Q: What does r²SCAN+rVV10 shifted to the HSE06 gap give for SmNd2Cs3S6 [C2/m] (remark: 4f levels left out)?
A: The direct absorption onset at α = 1 μm⁻¹ is 3.41 eV, the calculated energy difference ΔE (absorption onset minus band gap) is 0.42 eV, the direct absorption onset at α = 10 μm⁻¹ is 3.57 eV, the coefficient of direct absorption for 589 nm light is 0.00 per μm and the η_max of an ideal 0.5 μm thick solar cell (direct transitions only) is 1.5 %.

Task: estimate the r2SCAN result for In5Zn3Ba2 [Ibam].
Answer: B_0 45 GPa

Task: estimate the r2SCAN result for Sc2PtAuGa4 [Amm2].
Answer: E_f -0.80 eV atom⁻¹

Task: estimate the r²SCAN+rVV10 result for ThBaI6 [Cc].
Answer: mean atomic volume 48.1 Å3/atom

Q: What does r2SCAN give for Al7Cu [Fm-3m]?
A: The average Bader charge of Cu is -0.86 e and the average Bader charge of Al is 0.12 e.

Q: What does r²SCAN+rVV10 give for Al2TlBr8 [C2/m]?
A: The distance between the nearest aluminum and bromine atoms is 2.27 Å and the distance between the nearest thallium and bromine atoms is 2.98 Å.

Q: What does r²SCAN+U give for tavorite iron fluorosulfate [C2/c]?
A: The per-atom electron population of the occupied F(2p) states is 5.7 and the mean energy of the filled fluorine 2p states measured from the valence band edge is -3.11 eV.

Q: What does r2SCAN give for RhCo2W [Cmcm]?
A: The stiffness coefficient c11 is 413 GPa, the stiffness coefficient c12 is 207 GPa, the stiffness coefficient c13 is 169 GPa, the stiffness coefficient c22 is 460 GPa, the stiffness coefficient c23 is 128 GPa and the stiffness coefficient c33 is 490 GPa.

Q: What does HSE06 give for K3Y3HfSe8 [R-3m]?
A: The calculated bandgap energy is 2.35 eV.

Q: What does r2SCAN give for the 193Ir Mössbauer spectrum of IrLa2Ba [R3m]?
A: The isomer shift at Ir nuclei with respect to a metallic Ir absorber is 3.67 mm/s.

Q: What does r²SCAN+U give for MnLiCs2O4 [Cmc2_1]?
A: The net spin moment is 0.00 μ_B/atom.

Task: estimate the r²SCAN+rVV10 result for LaTl5Br8 [I-4].
Answer: per-atom electron population of the occupied Br(4p) states 5.4 and mean energy of the filled bromine 4p states measured from the valence band edge -1.79 eV

Q: What does HSE06 give for CoTl3Rb3Br8 [R-3m]?
A: The calculated bandgap energy is 3.49 eV.

Q: What does r2SCAN give for InAu4Ba2Ge3 [P-4m2]?
A: The stiffness coefficient c11 is 108 GPa, the stiffness coefficient c12 is 41.3 GPa, the stiffness coefficient c13 is 61.5 GPa, the stiffness coefficient c33 is 102 GPa, the stiffness coefficient c44 is 35.3 GPa and the stiffness coefficient c66 is 22.5 GPa.

Q: What does r2SCAN give for Au4HfSc [P4/mmm]?
A: The Sc-site V_zz is -0.67 ×10²¹ V/m², the electric field gradient asymmetry η at the scandium nucleus is 0.00, the magnitude of C_Q(Sc) is 3.58 MHz, the highest ν_NQR(Sc) is 0.766 MHz, the Hf-site V_zz is -8.35 ×10²¹ V/m² and the electric field gradient asymmetry η at the hafnium nucleus is 0.00.

Q: What does r²SCAN+U give for V3MnO9 [C2/c]?
A: The B_0 is 41 GPa.

Task: estimate the r2SCAN result for BiAgTi4 [Cmmm].
Answer: average Bader volume per Ti atom 14.9 Å³, average Bader volume per Ag atom 23.0 Å³ and average Bader volume per Bi atom 28.6 Å³

Q: What does r²SCAN+SOC give for Al5PtFe4 [P4/mmm]?
A: The orbital magnetic moment of platinum with spins along c is 0.010 μB and the Pt orbital moment for magnetization along the a axis is 0.031 μB.

Task: estimate the r2SCAN result for Al12AgSc4 [Im-3m].
Answer: Sc-site V_zz 2.59 ×10²¹ V/m², electric field gradient asymmetry η at the scandium nucleus 0.00, magnitude of C_Q(Sc) 13.8 MHz, highest ν_NQR(Sc) 2.96 MHz and Ag-site V_zz 0.00 ×10²¹ V/m²

Task: estimate the r2SCAN result for Bi6GaNb3O18 [P1].
Answer: stiffness coefficient c24 -8.1 GPa, stiffness coefficient c25 -5.0 GPa, stiffness coefficient c26 1.2 GPa, stiffness coefficient c34 -6.3 GPa, stiffness coefficient c35 3.8 GPa and stiffness coefficient c36 5.3 GPa

Task: estimate the HSE06 result for InSrNaF6 [P-31c].
Answer: calculated bandgap energy 7.79 eV

Task: estimate the r2SCAN result for RuZnGe4 [I4/mcm].
Answer: B_0 118 GPa

Task: estimate the r2SCAN result for Ni4HfCaSi4 [P4/mmm].
Answer: CIELAB lightness 72, CIELAB red-green coordinate a* 3, b* value 4 and C* 5

Q: What does r²SCAN+rVV10 give for SnGaBa2As [P2_1/m]?
A: The B_0 is 31 GPa.